Simulation summary

transition-state theory on r2SCAN+rVV10 run on amorphous Ta2O5 with 4.7 OH per nm², reaction O-H* + Ru(EtCp)(NC4H4) → O-Ru(NC4H4)* + EtCpH (Ru(EtCp)(NC4H4) = (ethylcyclopentadienyl)(pyrrolyl)ruthenium), 1.27 nm² cell, gas at 10 Pa (remark: this method missed its lab check on sticking probabilities; one patch of a glass that a learned potential made; the slab has a lower form) finished: log10(net TOF / s⁻¹) at 250 °C, without competing reactions = -10.6, log10(net TOF / s⁻¹) at 350 °C, without competing reactions = -6.3, log10(net TOF / s⁻¹) at 450 °C, without competing reactions = -4.9
transition-state theory on optB88-vdW//r2SCAN+rVV10 run on bare tungsten(110), reaction [C6H6N]* + HfCpCl3 → Cl* + [C6H6N]Hf(C5H5)Cl2* (HfCpCl3 = trichloro(cyclopentadienyl)hafnium) at a full inhibitor layer of aniline (bound by aniline → C6H6N* + ½ H2; 2.7 per nm²), 1.48 nm² cell, gas at 10 Pa (remark: not checked against measurements; an unconfirmed saddle; the product can fall back, so it assumes a further step that takes 1 s; with estimated vibrations) finished: log10(net TOF / s⁻¹) at 150 °C, without competing reactions = -5.0, log10(net TOF / s⁻¹) at 250 °C, without competing reactions = -6.9, log10(net TOF / s⁻¹) at 350 °C, without competing reactions = -8.1
transition-state theory on ωB97M-V//r2SCAN+rVV10 run on amorphous HfO2 film surface with an areal OH density of 6.7/nm², reaction [C5H7O2]* + Hf(MeCp)2Me2 → Me* + [C5H7O2]Hf(MeCp)2Me* (Hf(MeCp)2Me2 = dimethylbis(methylcyclopentadienyl)hafnium) at a full inhibitor layer of acetylacetone (enol) (bound by Hacac + OH* → C5H7O2* + H2O; 3.3 per nm²), less one molecule per cell,, 1.19 nm² cell, gas at 10 Pa (remark: not checked against measurements; an unconfirmed saddle; one patch of a glass that a learned potential made; the product can fall back, so it assumes a further step that takes 1 s; with estimated vibrations) finished: log10(net TOF / s⁻¹) at 150 °C, without competing reactions = -20.7, log10(net TOF / s⁻¹) at 250 °C, without competing reactions = -19.6, log10(net TOF / s⁻¹) at 350 °C, without competing reactions = -19.1
transition-state theory on r2SCAN+rVV10 run on clean TiN(100), reaction MoO2Cl2 → MoO2Cl* + Cl* at a full inhibitor layer of CF3C2H4SH (bound by CF3C2H4SH → C3H4SF3* + ½ H2; 5.6 per nm²), 1.78 nm² cell, gas at 10 Pa (remark: not checked against measurements; from a constrained structure, not a true saddle; its electronic state is in doubt; the final products' energy is unknown; the top may be a constrained point on the way into the layer; with estimated vibrations) finished: log10(net TOF / s⁻¹) at 250 °C, without competing reactions = -33.3, log10(net TOF / s⁻¹) at 400 °C, without competing reactions = -26.3, log10(net TOF / s⁻¹) at 550 °C, without competing reactions = -21.8